Computed values

crystal	space group	system	method	result
Ba-Ca compound Ba4Ca5	I4/mmm	strontium incorporated on the barium sublattice, substituted fraction x = 1/12	r2SCAN meta-GGA	unit cell dimension a 12.42 Å; unit-cell edge length c 6.147 Å; average distance from the dopant site to its 12 nearest neighbors 4.238 Å; lattice volume change on a per-atom basis -0.679 %
W2Ru3Co3	P-6m2	neutral W-on-Co antisite, 24-atom cell	HISS	N(E) within ~0.4 eV of E_F 0.469 states/eV per atom
Ga3AlPSb3	-	(11-20) surface slab, about 8 Å thick, orientation given in the ordered crystal's axes, with bismuth in place of the outermost antimony	BEEF-vdW	E_vac − E_VBM 4.7 eV
Sc-Nb-Ru-Rh compound ScNbRuRh	F-43m	neutral niobium-on-rhodium antisite, 32 atoms per supercell	DFT-LDA	N(E) within ~0.4 eV of E_F 0.713 states/eV per atom
Ga4SeS3	C2/m	lead incorporated on the gallium sublattice (site 4 of 4), substituted fraction x = 1/24	r²SCAN+D3(BJ)	substitution energy E_sub 2.1 eV
Cs2SnBrI3	Immm	-	r2SCAN meta-GGA	harmonic mean of the directional hole effective masses 0.156 m_0
CsBr3	Pnma	(010) surface, 13.1 Å film	r2SCAN meta-GGA	E_vac − E_VBM 6.3 eV
Fe-Co-Pt-Ni compound Fe2CoPt3Ni2	Pmmm	-	r2SCAN meta-GGA	unit cell dimension a 3.618 Å; lattice constant b 3.802 Å; unit-cell edge length c 7.508 Å